First-principles data

DFT-r2SCAN run on Cu2HgSiSe4 (space group I-42m) (remark: doubtful: the gap is so narrow that the bands may be inverted) finished: electron effective mass = 0.05 electron masses
rVV10 run on MoHfS2Te2 (space group P3m1) finished: calculated band gap = 0.00 eV